DFT results

When Gd2O2Se (space group P-3m1, #164) is calculated with r²SCAN, the crystal density is 7.83 g/cm³, the formation energy ΔEcp relative to the most competing phases is -105 meV/atom and the E_coh is 6.59 eV/atom. When copper vanadium oxide (CuV2O6) (space group P-1, #2) is calculated with r2SCANh, the formation energy from the elements is -2.1 eV/atom. We ran r²SCAN on a neutral S vacancy in Y2GeS (space group R-3m) (S-rich) and found that its ΔEf is 5.2 eV. When lanthanum gallium oxide (La2Ga4O9) (space group Pbam, #55) is calculated with HSE, the calculated E_gap is 4.6 eV. When lead titanium oxide (PbTi2O6) (space group Pbcn, #60) is calculated with r²SCAN, the crystal density is 6.54 g/cm³, the formation energy ΔEcp relative to the most competing phases is 13 meV/atom and the E_coh is 5.77 eV/atom. When silver mercury sulfide (Ag12HgS6) (space group R-3, #148) is calculated with HSE, the calculated E_gap is 1.6 eV. When Mg8Hg8Cd16OSe31 (space group Cm) is calculated with HSEsol, the mean atomic volume is 27 Å3/atom. We ran r2SCAN+rVV10 on GaAlAsP (space group I212121) and found that its net magnetic moment μ is 0.0 μB per atom. When yttrium tungsten carbide (YWC2) (space group Pnma, #62) is calculated with GGA-PBEsol, the crystal density is 9.69 g/cm³, the formation energy ΔEcp relative to the most competing phases is 14 meV/atom and the N(EF) is 0.30 per eV per atom. We ran r2SCAN+rVV10 on TaTeS (space group P2_1/m, #11) and found that its modulus of rigidity (G) is 22 GPa and its elastic modulus is 56 GPa. We ran HSE on Ag2HgSnSeS3 (space group Cm) and found that its calculated min. direct gap is 0.78 eV and its calculated band gap in the presence of spin-orbit coupling is 0.77 eV. When ordered CdGe0.5Si0.5As2 (space group I-4, #82) (face: (0 0 1)) is calculated with r2SCAN+rVV10, the surface energy γ of the (001) face with its energetically favored termination is 0.66 J m⁻². When FeV15Si8O56 (space group R3, #146) is calculated with r²SCAN, the mean atomic volume is 13 Å3/atom. When intermetallic ZrIrZn (space group Cmcm, #63) is calculated with GGA-PBEsol, the weighted surface energy of the Wulff shape is 1.93 J m⁻², the percentage of total facet area from the dominant form in the equilibrium morphology is 29 %, the Wulff shape flatness is 1.131, the elongation of the equilibrium crystal shape is 1.09, the equilibrium crystal shape (ECS) sphericity Ψ is 0.94 and the ΔEf (5 nm particle) is -0.460 eV/atom. When magnesium aluminum selenide (MgAl2Se4) (space group R-3m, #166) is calculated with r2SCAN+rVV10, the mean atomic volume is 24 Å3/atom. When SrGeTeO6 (space group P312) is calculated with HSE06+D3, the calculated min. direct gap is 5.59 eV and the crystal density is 5.40 g/cm³.